With B3LYP-D4/C-PCM, we obtain for the intermediate in the aqueous cleavage of the Si-Cl bond of Si(SiH3)3-Cl (a cluster model of silicon after a halogen's etch) by water (3 further explicit waters, in pure water, associative path; at this point: adduct) a Si-Cl distance (bond to the leaving group) of 2.580 Å, a Si-O distance (new bond) of 1.890 Å and an angle between the new bond and the bond to the leaving group of 178 degrees.
Calculations on the transition state of the gas-phase reaction HfCp2Cl2 + SiH(OSiH3)3 → HfHCp2Cl + SiCl(OSiH3)3 (singlet path; second reactant: a molecular model of a hydride; surface modeled: silica) with ωB97X-D3(BJ) yield a Si-Cl distance (forming bond) of 2.07 Å and a Si-Cl Mayer bond order (forming bond) of 1.03.
Calculations on the intermediate in the aqueous cleavage of the Si-Cl bond of Si(SiH3)3-Cl (a cluster model of silicon after a halogen's etch) by H3PO4 (3 further explicit waters, etchant at 1 mol/L, associative path; at this point: adduct) with B3LYP-D4/C-PCM yield a Si-Cl distance (bond to the leaving group) of 2.620 Å, a Si-O distance (new bond) of 1.851 Å and an angle between the new bond and the bond to the leaving group of 179 degrees.
Calculations on the transition state of the gas-phase abstraction SiCl4 + SiH3 → SiCl3 + SiH3Cl (doublet path) with ωB97X-D3(BJ) yield a Si-Cl distance (breaking bond) of 2.30 Å, a Si-Cl Mayer bond order (breaking bond) of 0.77, a Si-Cl distance (forming bond) of 2.38 Å and a Si-Cl Mayer bond order (forming bond) of 0.59.
With ωB97X-D3(BJ), we obtain for the transition state of the gas-phase ligand exchange WCl5 + SiH3N(CH3)2 → W(N(CH3)2)Cl4 + SiH3Cl (on the doublet surface) a Si-Cl distance (forming bond) of 2.25 Å and a Si-Cl Mayer bond order (forming bond) of 0.72.
With ωB97X-D3(BJ), we obtain for the gas-phase reaction SiCl3(CH2CH2CH3) + SiH3OSiOSiH3 → SiCl(OSiH3)2(SiCl2(CH2CH2CH3)) (second reactant: a molecular model of a twofold Si, which is a silylene; surface modeled: silica) a Si-Cl distance (broken bond, in the product) of 3.51 Å and a Si-Cl Mayer bond order (broken bond, in the product) of 0.03.
With B3LYP-D4/C-PCM, we obtain for the first transition state in the aqueous cleavage of the Si-Cl bond of Si(OSiH3)(OH)2-Cl (a cluster model of SiO2 with leftover Cl) by F⁻ (3 further explicit waters, etchant at 1 mol/L, associative path; at this point: Si-F forms) a Si-Cl distance (bond to the leaving group) of 2.143 Å, a magnitude of the imaginary frequency of 151 cm-1, a Si-F distance (forming bond) of 2.344 Å and an angle between the forming bond and the bond to the leaving group of 178 degrees.
Calculations on the reactant complex of the gas-phase silylation YCl3 + Si2H6 → Y(SiH3)Cl2 + SiH3Cl (singlet) with ωB97X-D3(BJ) yield a Si-Cl distance (bond that the reaction forms) of 3.35 Å and a Si-Cl Mayer bond order (bond that the reaction forms) of 0.04.
With B3LYP-D4/C-PCM, we obtain for the transition state in the aqueous cleavage of the Si-Cl bond of Si(OSiH3)2(OH)-Cl (a cluster model of SiO2 with leftover Cl) by HF2⁻ (3 further explicit waters, etchant at 1 mol/L, direct path with no adduct; at this point: Si-F forms and Si-Cl breaks) a Si-Cl distance (bond to the leaving group) of 2.182 Å, a magnitude of the imaginary frequency of 163 cm-1, a Si-F distance (forming bond) of 2.239 Å and an angle between the forming bond and the bond to the leaving group of 177 degrees.
Calculations on gas-phase silyl group transfer between SiCl(CH₃)₃ and Si₂H₆ producing CH₃Si(CH₃)₂SiH₃ and SiH₃Cl with ωB97X-D3(BJ) yield a Si-Cl distance (reacting bond in the first reactant) of 2.08 Å, a Si-Cl Mayer bond order (reacting bond in the first reactant) of 1.09, a Hirshfeld charge on the Si in the first reactant of 0.39 e, a Si-Si distance (reacting bond in the second reactant) of 2.33 Å, a Si-Si Mayer bond order (reacting bond in the second reactant) of 0.95 and a Hirshfeld charge on the Si at the reaction site in the second reactant of 0.2 e.
Calculations on the prereaction adduct in the vapor-phase silylation RuCl₂(CO)₃ + Si₂H₆ → Ru(SiH₃)Cl(CO)₃ + SiH₃Cl (spin multiplicity 1) with ωB97X-D3(BJ) yield a Si-Cl distance (bond that the reaction forms) of 3.22 Å and a Si-Cl Mayer bond order (bond that the reaction forms) of 0.06.
Calculations on the gas-phase proton-transfer reaction SiF₄ + HCl → SiClF₃ + HF with ωB97X-D3(BJ) yield a Si-Cl distance (new bond in the first product) of 2.00 Å, a Si-Cl Mayer bond order (new bond in the first product) of 1.28, a Hirshfeld charge on the Si in the first product of 0.59 e, a H-F distance (new bond in the second product) of 0.93 Å and a H-F Mayer bond order (new bond in the second product) of 0.97.
Calculations on the exit-channel complex of the gas-phase MoCl₅ + SiH(OSiH₃)₃ → MoHCl₄ + SiCl(OSiH₃)₃ reaction (doublet; second reactant: a molecular model of a hydride; surface modeled: silica) with ωB97X-D3(BJ) yield a Si-Cl distance (bond that the reaction forms) of 2.03 Å and a Si-Cl Mayer bond order (bond that the reaction forms) of 1.20.
Calculations on the reactant complex of the gas-phase oxidative addition Rh(acac)(CO) + SiH2Cl2 → Rh(SiH2Cl)(acac)Cl(CO) (singlet; acac: acetylacetonate) with ωB97X-D3(BJ) yield a Si-Cl distance (bond that the reaction breaks) of 2.12 Å, a Si-Cl Mayer bond order (bond that the reaction breaks) of 0.92, a Rh-Si distance (bond that the reaction forms) of 3.36 Å, a Rh-Si Mayer bond order (bond that the reaction forms) of 0.00, a Rh-Cl distance (bond that the reaction forms) of 2.35 Å and a Rh-Cl Mayer bond order (bond that the reaction forms) of 0.49.
Calculations on the transition structure for formation of SiH₃Cl and BH₂Cl via gas-phase ligand exchange of SiH₂Cl₂ with BH₃ (S = 0 pathway) with ωB97X-D3(BJ) yield a Si-Cl distance (breaking bond) of 2.31 Å, a Si-Cl Mayer bond order (breaking bond) of 0.64, a B-H distance (breaking bond) of 1.26 Å, a B-H Mayer bond order (breaking bond) of 0.61, a Si-H distance (forming bond) of 1.80 Å and a Si-H Mayer bond order (forming bond) of 0.34.
With ωB97X-D3(BJ), we obtain for the first-order saddle point along the gas-phase oxidative-addition pathway from Co(CO)₃ + SiH₂Cl₂ to Co(SiH₂Cl)Cl(CO)₃ (on the doublet surface) a Si-Cl distance (breaking bond) of 2.23 Å, a Si-Cl Mayer bond order (breaking bond) of 0.73, a Co-Si distance (forming bond) of 2.47 Å, a Co-Si Mayer bond order (forming bond) of 0.51, a Co-Cl distance (forming bond) of 2.24 Å and a Co-Cl Mayer bond order (forming bond) of 0.57.
With ωB97X-D3(BJ), we obtain for the gas-phase reaction SiCl3(CH2CH2CH3) + HOSiH2OSiH2OH → SiCl2(CH2CH2CH3)(OSiH2OSiH2OH) + HCl (second reactant: a molecular model of a pair of neighbouring silanols; surface modeled: silica) a Si-Cl distance (reacting bond in the first reactant) of 2.04 Å, a Si-Cl Mayer bond order (reacting bond in the first reactant) of 1.20, a Hirshfeld charge on the Si in the first reactant of 0.36 e, a H-O distance (reacting bond in the second reactant) of 0.97 Å and a H-O Mayer bond order (reacting bond in the second reactant) of 0.93.
With B3LYP-D4/C-PCM, we obtain for the intermediate in the aqueous cleavage of the Si-Cl bond of SiH2(SiH3)-Cl (a cluster model of silicon after a halogen's etch) by water (3 further explicit waters, in pure water, associative path; at this point: adduct) a Si-Cl distance (bond to the leaving group) of 2.398 Å, a Si-O distance (new bond) of 1.937 Å and an angle between the new bond and the bond to the leaving group of 176 degrees.
Calculations on the reactant complex of the gas-phase reaction HfCp2Cl2 + SiH(NH2)3 → HfHCp2Cl + SiCl(NH2)3 (singlet; second reactant: a molecular model of a hydride on nitride; surface modeled: silicon nitride) with ωB97X-D3(BJ) yield a Si-Cl distance (bond that the reaction forms) of 3.66 Å and a Si-Cl Mayer bond order (bond that the reaction forms) of 0.00.
Calculations on the transition structure for formation of CuI and SiH₂ClI via gas-phase ligand exchange of CuCl with SiH₂I₂ (S = 0 pathway) with ωB97X-D3(BJ) yield a Si-Cl distance (forming bond) of 2.71 Å and a Si-Cl Mayer bond order (forming bond) of 0.30.
With ωB97X-D3(BJ), we obtain for gaseous SiCl(OMe)3 (name: chlorotrimethoxysilane) a Si-Cl distance of 2.061 Å, a Si-O distance (center to ligand) of 1.617 Å, a Cl-Si-O angle of 109 degrees and a O-Si-O angle of 110 degrees.
Calculations on the complex of SiH₂Cl₂ with AlH₂Cl formed when SiHCl₃ and AlH₃ exchange ligands in the gas phase (spin multiplicity 1) with ωB97X-D3(BJ) yield a Si-Cl distance (bond that the reaction breaks) of 3.25 Å, a Si-Cl Mayer bond order (bond that the reaction breaks) of 0.09, a Al-H distance (bond that the reaction breaks) of 3.26 Å, a Al-H Mayer bond order (bond that the reaction breaks) of 0.00, a Si-H distance (bond that the reaction forms) of 1.47 Å and a Si-H Mayer bond order (bond that the reaction forms) of 0.95.
With ωB97X-D3(BJ), we obtain for the gas-phase addition TS for MoO₂Br₂ + SiH₂Cl₂ → MoO(SiH₂ClO)Br₂Cl (S = 0 pathway) a Si-Cl distance (breaking bond) of 2.36 Å, a Si-Cl Mayer bond order (breaking bond) of 0.58, a Mo-Cl distance (forming bond) of 2.47 Å, a Mo-Cl Mayer bond order (forming bond) of 0.67, a Si-O distance (forming bond) of 1.83 Å and a Si-O Mayer bond order (forming bond) of 0.66.
Calculations on the [SiCl₃(CH₂CH₂CH₃)···SiH(NH₂)₃]‡ transition state on the gas-phase pathway to SiHCl₂(CH₂CH₂CH₃) + SiCl(NH₂)₃ (singlet path; second reactant: a molecular model of a hydride on nitride; surface modeled: silicon nitride) with ωB97X-D3(BJ) yield a Si-Cl distance (forming bond) of 2.59 Å and a Si-Cl Mayer bond order (forming bond) of 0.36.